orthorhombic barium magnesium indium germanide Ba2MgInGe2 (space group No. 25) by DFT (PBEsol) → lattice parameter a 4.608 Å, length of lattice vector b 4.951 Å, c-axis lattice parameter 7.967 Å